Simulation summary

compound & space group & theory & band gap by r2SCANh [eV] & excess of the least direct gap over the band gap by r2SCANh [eV] \\
\hline
inverse spinel CuFe₂O₄ & Imma & r2SCANh & 1.89 & 0.01 \\